According to r2SCAN, the point defect Bi_Zn (site 5 of 7) in rhombohedral Zn7S4Se2Te in #160 (1 of 21 replaced) has a calculated occupied-unoccupied gap of 0.000 eV.

According to PBE, Ca3MgF8 in Pm-3m has a highest phonon frequency at q = 0 for the cell used in the calculation of 410.0 1/cm.

At the HSE06 level, a two-dimensional crystal of VOCl (vanadium(III) oxychloride) shows a largest local spin magnetic moment μ_spin of 1.865 μ_B.

According to r2SCAN, the (10-11) surface of rhombohedral GST124 (film 7.5 angstroms in thickness) (remark: doubtful) has an average DOS within approximately ±0.2 eV of the Fermi level of 0.555 states/eV per atom.

At the PBEsol level, the point defect H_O in ilmenite-type lithium niobate (1 of 24 replaced) shows a total spin moment per cell of 1 μ_B and a largest local spin magnetic moment μ_spin of 0.211 μ_B.

According to PBEsol, tetragonal ordered In0.25Ga0.25Al0.5Sb in #121 has a bulk modulus B_0 of 51 GPa.

At the PBE level, the (010) surface of monoclinic ordered InP0.6As0.4 in #8 (film 8.6 angstroms in thickness) shows a specific surface energy of 0.51 J/m^2.

At the PBE level, tetragonal Ti2TaRu3 in #123 shows an average DOS within approximately ±0.4 eV of the Fermi level of 0.543 states/eV per atom.

According to PBE+D4, the point defect V_F^{0} in tetragonal CaF2 (calcium fluoride) in #139 ((001)-oriented, in-plane biaxial strain of +1%, supercell size 24 atoms) has a total spin moment per cell of 1 μ_B and a largest local spin magnetic moment μ_spin of 0.299 μ_B.

According to LDA, the (100) surface of C11b Cr2Al in I4/mmm (7.3 Å film) (remark: doubtful: it includes the strain energy of another functional's geometry) has a specific surface energy of 3.42 J/m^2.

At the MACE-MPA-0 (machine-learned potential) level, tetragonal ordered Mg0.5Zn0.5O in #123 shows an average volume per atom of 9.9 Å³ per atom.

At the GFN1-xTB (tight binding) level, orthorhombic HfSi4C5 in #44 shows a calculated band gap of 1.20 eV.

According to LDA, the (11-20) surface of Cr2SbTe in P-6m2 (4.0 Å film) has a magnetization M of 1.51 Bohr magnetons per atom.

At the HSE06 level, Cd2SnO4 in Pbam shows a calculated width of the largest electronic gap close to E_F of 1.847 eV and a calculated occupied-unoccupied gap of 1.847 eV.

According to r2SCAN, the (11-20) surface of HgCdSTe in P3m1 (6.6 Å film) has an average nearest-neighbor distance of 2.563 angstrom, a film thickness t from the outermost nuclear positions of 5.030 angstrom and a minimum interatomic distance of 2.466 angstrom.

At the PBEsol level, the point defect V_Sn^{0} in rhombohedral Rb2Sn2O3 in #166 (28-atom supercell, referenced to the pure elements) (remark: doubtful: it includes the strain energy of another functional's geometry) shows a ΔE_f of 3.84 eV.

At the LDA level, the point defect V_In^{0} in orthorhombic ordered In0.5Al0.5P0.5As0.5 in #25 (supercell size: 32 atoms) (remark: doubtful: the moment doesn't fit the electron count, so bands are partly filled on this k-mesh) shows a total spin moment per cell of 0.720 μ_B and a largest local spin magnetic moment μ_spin of 0.076 μ_B.

At the vdW-DF level, the (001) surface of rocksalt zirconium nitride (film 9.2 angstroms in thickness) shows an electron work function of 2.00 eV. In experiments on ZrN (Fm-3m), the work function is 3.9 eV.

According to LDA, the (110) surface of tetragonal MnAuZn2 in #123 (film 5.9 angstroms in thickness) has an electron work function of 4.57 eV.

According to PBEsol, the (11-20) surface of HgZnO2 in P3m1 (8.3 Å film) has an E_vac − E_VBM of 6.21 eV.

According to HSE06@PBE, a sheet of GaS has an E_vac − E_VBM of 6.84 eV.

At the PBEsol level, the point defect B_N (site 2 of 2) in tetragonal Hf4CN3 in #139 (x_B = 16.7%) shows an average DOS within approximately ±0.4 eV of the Fermi level of 0.229 states/eV per atom.

According to PBEsol, the (001) surface of rock-salt TiN in Fm-3m (4.2 Å film) has an average DOS within approximately ±0.2 eV of the Fermi level of 0.541 states/eV per atom.

According to PBE, the (100) surface of marcasite-type ruthenium ditelluride (film 5.3 angstroms in thickness) has a specific surface energy of 1.34 J/m^2.

At the revPBE level, the (110) surface of B2 nickel monoaluminide (film 8.2 angstroms in thickness) shows a specific surface energy of 1.65 J/m^2.

At the r2SCAN+D3(BJ) level, a two-dimensional crystal of 4H-lead iodide in #186 (1-layer) shows an E_vac − E_CBM of 3.68 eV.

According to r2SCAN, the (110) surface of tetragonal ordered Hf1.5Ti0.5CN in #99 (film 11.4 angstroms in thickness) has an electron work function of 2.89 eV.

At the PET-OMat-S+D3(BJ) (machine-learned potential) level, the (110) surface of zincblende zinc sulfide in #216 (film 13.3 angstroms in thickness) shows a specific surface energy of 0.69 J/m^2.

At the PW91 level, the (100) surface of Cd2Al5 in I4/mmm (7.4 Å film) (remark: doubtful: it includes the strain energy of another functional's geometry) shows a specific surface energy of 0.74 J/m^2.

At the PBE+D3 level, the (001) surface of α-cristobalite SiO2 in P43212 (12.0 Å film) shows an E_vac − E_CBM of 4.01 eV. When SiO2 (amorphous) is measured, the electron affinity is 0.9 eV (298 K).

According to r2SCAN+D3(BJ), the point defect N_C (next to 3 Si and 1 Sn) in trigonal ordered Ge0.5SiSn0.5C in #156 (1 of 8 replaced) has an average DOS within approximately ±0.4 eV of the Fermi level of 0.090 states/eV per atom.

According to optB88-vdW, tetragonal Ti2ReB2 in #127 has an average DOS within approximately ±0.4 eV of the Fermi level of 0.297 states/eV per atom.